Simulation summary

When the neutral point defect V_O in monoclinic caustic soda (24 atoms per supercell) is calculated with HSE06 hybrid DFT, the calculated width of the largest electronic gap close to E_F is 4.889 eV and the calculated gap between the highest occupied and lowest unoccupied levels is 4.889 eV. When wurtzite cadmium monosulfide (P6₃mc, no. 186) is calculated with HSE06 hybrid DFT, the calculated width of the largest electronic gap close to E_F is 2.349 eV and the calculated gap between the highest occupied and lowest unoccupied levels is 2.349 eV. Experimentally, it has a band gap of 2.53 eV (298 K). We ran DFT (PBEsol) on N substituting for O in alpha-LiGaO2 (R-3m) (1 in 14) and found that its calculated width of the largest electronic gap close to E_F is 2.862 eV and its calculated gap between the highest occupied and lowest unoccupied levels is 0.381 eV. Experimentally, undoped LiGaO2 (Pna21) has a band gap of 5.2 eV. When the neutral point defect V_Sn (site 1 of 2) in monoclinic Sn₂GeSiO₈ (P2, no. 3) (48 atoms per supercell) is calculated with RPBE, the calculated width of the largest electronic gap close to E_F is 1.772 eV and the calculated gap between the highest occupied and lowest unoccupied levels is 0.000 eV. When tetragonal BaPdF₄ (barium palladium fluoride) (I4/mcm, no. 140) is calculated with HSE06@PBE (remark: doubtful), the calculated width of the largest electronic gap close to E_F is 3.438 eV. When a neutral N vacancy (next to 3 Ge) in Ge3Si3N8 (P-6) (28-atom cell) is calculated with PBE+D3(BJ) (remark: doubtful), the calculated width of the largest electronic gap close to E_F is 1.564 eV. When trigonal Al₄TeSe₂S (P3m1, no. 156) (biaxially strained by +0.75% in the ordered crystal's own (0001) plane) is calculated with DFT-LDA, the calculated width of the largest electronic gap close to E_F is 0.804 eV and the calculated gap between the highest occupied and lowest unoccupied levels is 0.804 eV. We ran DFT (PBE) on rhombohedral Li₂CdMn₃O₈ (lithium cadmium manganese oxide) (R3̄m, no. 166) and found that its calculated width of the largest electronic gap close to E_F is 0.932 eV and its calculated gap between the highest occupied and lowest unoccupied levels is 0.932 eV. We ran r2SCAN meta-GGA on rhombohedral NaLiTa₂O₆ (sodium lithium tantalum oxide) (R3, no. 146) and found that its calculated width of the largest electronic gap close to E_F is 3.787 eV and its calculated gap between the highest occupied and lowest unoccupied levels is 3.787 eV. When 4H-carborundum is calculated with DFT (PBE), the calculated width of the largest electronic gap close to E_F is 2.236 eV and the calculated gap between the highest occupied and lowest unoccupied levels is 2.236 eV. Experimentally, it has a band gap of 3.26 eV (4H, 300 K). We ran HSE06 hybrid DFT on the neutral point defect V_Mo (site 1 of 2) in β′-molybdic anhydride (32 atoms per supercell) and found that its calculated width of the largest electronic gap close to E_F is 1.913 eV and its calculated gap between the highest occupied and lowest unoccupied levels is 1.913 eV. Measurements on undoped MoO3 (Pnma) find a band gap of 2.9 eV (direct). We ran HSE06@PBE on the neutral point defect Oᵢ in tetragonal HfZrGe₂O₈ (I4̄, no. 82) (24 atoms per supercell) and found that its calculated width of the largest electronic gap close to E_F is 5.916 eV and its calculated gap between the highest occupied and lowest unoccupied levels is 5.916 eV. We ran DFT (PBEsol) on the point defect Ge_Ga in trigonal GaAl₂P₃ (gallium aluminum phosphide) (P3m1, no. 156) (dopant: Ge, 11.1%) and found that its calculated width of the largest electronic gap close to E_F is 1.433 eV and its calculated gap between the highest occupied and lowest unoccupied levels is 0.000 eV. We ran DFT (PBE) on rhombohedral Zn₃InGaO₆ (zinc indium gallium oxide) (R3m, no. 160) and found that its calculated width of the largest electronic gap close to E_F is 1.120 eV and its calculated gap between the highest occupied and lowest unoccupied levels is 1.120 eV. Experimentally, Zn3InGaO6 (amorphous) has an optical gap of 2.95 eV (298 K, nominal target composition, film Zn content differs, Tauc plot). We ran PBE0 on the point defect Mn_Al (site 2 of 3) in trigonal ordered Ga₀.₅Al₀.₅N (P3m1, no. 156) (1/12 substitution) (remark: doubtful) and found that its calculated width of the largest electronic gap close to E_F is 1.979 eV. When a neutral Te-on-Se antisite in a sheet of Sc2SeTe2 (35-atom cell) is calculated with DFT (PBE), the calculated width of the largest electronic gap close to E_F is 0.367 eV and the calculated gap between the highest occupied and lowest unoccupied levels is 0.367 eV.